PBEsol on r²SCAN geometries gives the Pd_Si defect in RuSi (ruthenium silicide) (Pm-3m) (remark: not checked against measurements; may not be converged with the cell's size) a solution energy (against bulk Pd and bulk Si) of 1.90 eV. RPBE on r²SCAN geometries predicts that the Pd_Si defect in TaSi2 (tantalum silicide) (P6222) (rich limits from the elemental reference phases or the onset of spontaneous vacancy formation, neglecting secondary compound phases) (remark: not checked against measurements) has a solution energy (Ta-rich, Pd from bulk Pd) of -0.10 eV and a solution energy (Si-rich, Pd from bulk Pd) of 0.57 eV. RPBE on r²SCAN geometries predicts that the Ga_Re defect in Re (P63/mmc) (remark: not checked against measurements) has a solution energy (against bulk Ga) of 0.43 eV. PBE0-D3(BJ) on r²SCAN+rVV10 geometries gives one Xe atom in amorphous GeS2 (at one cell's lowest site, centred 3.71 Å from the nearest atom of the undisturbed glass, closest contact Xe to S 3.74 Å) (remark: not checked against measurements; a learned potential made the glass) a solution energy (from the free gas, negative if bound) of -0.48 eV. PBEsol on r²SCAN geometries predicts that an extra Sn atom in amorphous HfO2 (charge +3, Fermi level at mid-gap, mean over cells' lowest sites) (remark: not checked against measurements; a learned potential made the glass; the glass settled further in some cells) has a solution energy (against bulk Sn) of 1.94 eV and a solution energy (against a free Sn atom) of -1.63 eV. PBEsol on r²SCAN geometries predicts that Ru on Au's site in AuAl2 (Fm-3m) (remark: not checked against measurements) has a solution energy (against bulk Ru and bulk Au) of 0.39 eV. r²SCAN+rVV10 on r²SCAN geometries predicts that an extra Sn atom in amorphous SiO2 with one OH group per six Si (charge q = +2, E_F − E_VBM = E_g/2, mean of the per-cell minimum-energy sites) (remark: not checked against measurements; the glass is a bond-switching model) has a solution energy (against bulk Sn) of 1.87 eV and a solution energy (against a free Sn atom) of -1.51 eV. optB86b-vdW on r²SCAN geometries gives the Os_i defect in Mo2C (molybdenum carbide) (Pbcn) (remark: not checked against measurements) a solution energy (against bulk Os) of 6.05 eV. optB86b-vdW on r²SCAN geometries gives the Al_Pd defect in Pd2Si (palladium silicide) (P-62m) (most favorable crystallographically distinct site) (remark: not checked against measurements) a solution energy (against bulk Al and bulk Pd) of 0.44 eV. r²SCAN gives vanadium in an interstitial position in NbC (niobium carbide) (Fm-3m) (remark: not checked against measurements) a solution energy (against bulk V) of 6.16 eV. HSE06 on r²SCAN geometries predicts that W interstitial in a-Si2N2O (charge state 0, averaged over the lowest-energy site in each cell) (remark: not checked against measurements; a learned potential made the glass; the guest binds to a flaw of the glass in some cells) has a solution energy (against a free W atom) of -4.01 eV. optB86b-vdW on r²SCAN geometries gives a substitutional vanadium impurity at the titanium site in Ti3SiC2 (P63/mmc) (most favorable crystallographically distinct site) (remark: not checked against measurements) a solution energy (against bulk V and bulk Ti) of 0.64 eV.